Ca5Po4Se (Immm, #71) was studied in r2SCAN+rVV10, where its ⟨V_Bader⟩(Ca) equals 15.1 Å3, its ⟨V_Bader⟩(Po) equals 52.0 Å3 and its ⟨V_Bader⟩(Se) equals 42.8 Å3.

Within r2SCAN+rVV10, Cs2CdSnSe4 (I-42m) is found to have a ⟨V_Bader⟩(Cs) of 33.9 Å3, a ⟨V_Bader⟩(Cd) of 22.4 Å3, a ⟨V_Bader⟩(Sn) of 21.2 Å3 and a ⟨V_Bader⟩(Se) of 37.7 Å3.

Within DFT-r2SCAN, Nb3Ru2Au (P4/mmm) is found to have a ⟨V_Bader⟩(Nb) of 13.9 Å3, a ⟨V_Bader⟩(Ru) of 18.0 Å3 and a ⟨V_Bader⟩(Au) of 21.3 Å3.

Within DFT-r2SCAN, PaPtCu (P6_3/mmc, #194) is found to have a ⟨V_Bader⟩(Pa) of 19.2 Å3, a ⟨V_Bader⟩(Pt) of 22.1 Å3 and a ⟨V_Bader⟩(Cu) of 13.3 Å3.

Rb2CuTaSe4 (Fddd, #70) was studied in r2SCAN+rVV10, where its ⟨V_Bader⟩(Rb) equals 29.0 Å3, its ⟨V_Bader⟩(Cu) equals 15.0 Å3, its ⟨V_Bader⟩(Ta) equals 15.7 Å3 and its ⟨V_Bader⟩(Se) equals 38.4 Å3.

Sr4PdAg (C2/c, #15) was studied in DFT-r2SCAN, where its ⟨V_Bader⟩(Sr) equals 29.3 Å3, its ⟨V_Bader⟩(Pd) equals 45.4 Å3 and its ⟨V_Bader⟩(Ag) equals 59.5 Å3.

Within r2SCAN+rVV10, Cs2BeTe2 (Ibam, #72) is found to have a ⟨V_Bader⟩(Cs) of 41.5 Å3, a ⟨V_Bader⟩(Be) of 3.5 Å3 and a ⟨V_Bader⟩(Te) of 54.1 Å3.

Within DFT-r2SCAN, Am4Zr3O12 (P-1) is found to have a ⟨V_Bader⟩(Am) of 17.6 Å3, a ⟨V_Bader⟩(Zr) of 10.6 Å3 and a ⟨V_Bader⟩(O) of 13.9 Å3.

Within r2SCAN+U+rVV10, C4H6MnO5 (Pna21) is found to have a ⟨V_Bader⟩(Mn) of 10.5 Å3, a ⟨V_Bader⟩(H) of 4.8 Å3, a ⟨V_Bader⟩(C) of 7.0 Å3 and a ⟨V_Bader⟩(O) of 16.7 Å3.

Within r2SCAN+rVV10, C18H14N4OS (P21) is found to have a ⟨V_Bader⟩(C) of 10.0 Å3, a ⟨V_Bader⟩(H) of 6.4 Å3, a ⟨V_Bader⟩(O) of 17.6 Å3, a ⟨V_Bader⟩(N) of 12.6 Å3 and a ⟨V_Bader⟩(S) of 32.3 Å3.

Sr10(PO4)6S (P-3) was studied in DFT-r2SCAN, where its ⟨V_Bader⟩(Sr) equals 17.1 Å3, its ⟨V_Bader⟩(P) equals 2.8 Å3, its ⟨V_Bader⟩(O) equals 15.7 Å3 and its ⟨V_Bader⟩(S) equals 34.4 Å3.

BaAc2H8 (Immm) was studied in DFT-r2SCAN, where its ⟨V_Bader⟩(Ba) equals 25.6 Å3, its ⟨V_Bader⟩(Ac) equals 24.0 Å3 and its ⟨V_Bader⟩(H) equals 10.5 Å3.

Pt9GaSn2 (P4/mmm, #123) was studied in DFT-r2SCAN, where its ⟨V_Bader⟩(Pt) equals 17.0 Å3, its ⟨V_Bader⟩(Ga) equals 10.4 Å3 and its ⟨V_Bader⟩(Sn) equals 13.4 Å3.

Within DFT-r2SCAN, Ba2HoReO6 (Fm-3m, #225) is found to have a ⟨V_Bader⟩(Ba) of 22.5 Å3, a ⟨V_Bader⟩(Ho) of 12.4 Å3, a ⟨V_Bader⟩(Re) of 10.0 Å3 and a ⟨V_Bader⟩(O) of 13.1 Å3.

Within r2SCAN+rVV10, La5Al4Br4 (I4/mcm) is found to have a ⟨V_Bader⟩(La) of 24.8 Å3, a ⟨V_Bader⟩(Al) of 24.9 Å3 and a ⟨V_Bader⟩(Br) of 30.5 Å3.

Within DFT-r2SCAN, Ti5VZn4 (P4/mmm, #123) is found to have a ⟨V_Bader⟩(Ti) of 12.3 Å3, a ⟨V_Bader⟩(V) of 18.2 Å3 and a ⟨V_Bader⟩(Zn) of 18.6 Å3.

Within r2SCAN+rVV10, CsRbSnTeSe2 (C2/m, #12) is found to have a ⟨V_Bader⟩(Cs) of 42.5 Å3, a ⟨V_Bader⟩(Rb) of 30.3 Å3, a ⟨V_Bader⟩(Sn) of 22.8 Å3, a ⟨V_Bader⟩(Te) of 56.9 Å3 and a ⟨V_Bader⟩(Se) of 45.4 Å3.

Within r2SCAN+U, Ca2Cu(PO4)2 (C2/m) is found to have a ⟨V_Bader⟩(Ca) of 12.2 Å3, a ⟨V_Bader⟩(Cu) of 12.9 Å3, a ⟨V_Bader⟩(P) of 2.7 Å3 and a ⟨V_Bader⟩(O) of 15.2 Å3.

Within DFT-r2SCAN, NiRu2Ga3 (Cmmm, #65) is found to have a ⟨V_Bader⟩(Ni) of 12.3 Å3, a ⟨V_Bader⟩(Ru) of 16.3 Å3 and a ⟨V_Bader⟩(Ga) of 11.1 Å3.

YNi6Sn6 (Immm, #71) was studied in DFT-r2SCAN, where its ⟨V_Bader⟩(Y) equals 15.1 Å3, its ⟨V_Bader⟩(Ni) equals 13.5 Å3 and its ⟨V_Bader⟩(Sn) equals 19.9 Å3.

Within DFT-r2SCAN, CuCr4VSe8 (F-43m, #216) is found to have a ⟨V_Bader⟩(Cu) of 15.6 Å3, a ⟨V_Bader⟩(Cr) of 10.8 Å3, a ⟨V_Bader⟩(V) of 13.1 Å3 and a ⟨V_Bader⟩(Se) of 27.3 Å3.

Within DFT-r2SCAN, CaSc3Au4 (R-3m, #166) is found to have a ⟨V_Bader⟩(Ca) of 12.8 Å3, a ⟨V_Bader⟩(Sc) of 11.3 Å3 and a ⟨V_Bader⟩(Au) of 28.9 Å3.

Within DFT-r2SCAN, RhPt7Bi2Sb2 (I4/mmm) is found to have a ⟨V_Bader⟩(Rh) of 13.8 Å3, a ⟨V_Bader⟩(Pt) of 20.0 Å3, a ⟨V_Bader⟩(Bi) of 24.3 Å3 and a ⟨V_Bader⟩(Sb) of 23.6 Å3.

Within r2SCAN+rVV10, Ba6Ga2I3Br (C2/m, #12) is found to have a ⟨V_Bader⟩(Ba) of 32.6 Å3, a ⟨V_Bader⟩(Ga) of 53.1 Å3, a ⟨V_Bader⟩(I) of 54.8 Å3 and a ⟨V_Bader⟩(Br) of 41.7 Å3.

Within r2SCAN+rVV10, AgScTe2 (R3m) is found to have a ⟨V_Bader⟩(Ag) of 24.7 Å3, a ⟨V_Bader⟩(Sc) of 11.8 Å3 and a ⟨V_Bader⟩(Te) of 39.2 Å3.

Within DFT-r2SCAN, EuNb8O14 (Pbam, #55) is found to have a ⟨V_Bader⟩(Eu) of 18.0 Å3, a ⟨V_Bader⟩(Nb) of 11.1 Å3 and a ⟨V_Bader⟩(O) of 12.5 Å3.

Y2Cu2In (P4/mbm, #127) was studied in DFT-r2SCAN, where its ⟨V_Bader⟩(Y) equals 16.3 Å3, its ⟨V_Bader⟩(Cu) equals 21.6 Å3 and its ⟨V_Bader⟩(In) equals 29.6 Å3.

Within DFT-r2SCAN, MgAu5 (P-62m, #189) is found to have a ⟨V_Bader⟩(Mg) of 5.6 Å3 and a ⟨V_Bader⟩(Au) of 19.8 Å3.

VOF (C2, #5) was studied in r2SCAN+U, where its ⟨V_Bader⟩(V) equals 8.2 Å3, its ⟨V_Bader⟩(O) equals 12.9 Å3 and its ⟨V_Bader⟩(F) equals 11.9 Å3.

SrZn2Al (Pnma, #62) was studied in DFT-r2SCAN, where its ⟨V_Bader⟩(Sr) equals 21.1 Å3, its ⟨V_Bader⟩(Zn) equals 22.9 Å3 and its ⟨V_Bader⟩(Al) equals 22.3 Å3.

K2HgThI6 (R3, #146) was studied in r2SCAN+rVV10, where its ⟨V_Bader⟩(K) equals 22.8 Å3, its ⟨V_Bader⟩(Hg) equals 47.5 Å3, its ⟨V_Bader⟩(Th) equals 22.9 Å3 and its ⟨V_Bader⟩(I) equals 56.8 Å3.

Within DFT-r2SCAN, Na3CeV2Se6 (C2/m, #12) is found to have a ⟨V_Bader⟩(Na) of 9.5 Å3, a ⟨V_Bader⟩(Ce) of 19.4 Å3, a ⟨V_Bader⟩(V) of 11.5 Å3 and a ⟨V_Bader⟩(Se) of 33.9 Å3.